| Compound | Case | Method | Remark | Adsorption energy for molecular (undissociated) adsorption, negative if favorable [eV] |
|---|---|---|---|---|
| amorphous SiO2 with 4.1×10¹⁴ OH/cm² | bis(acetylacetonato)dicarbonylruthenium adsorbed on a full inhibitor layer of acetic acid (bound by AcOH + OH* → C2H3O2* + H2O; 3.4 per nm²), less one molecule per cell,, 1.45 nm² periodic slab model | optB88-vdW//r²SCAN+rVV10 | not checked against measurements; one patch of a glass that a learned potential made; the slab has a lower form | -1.28 |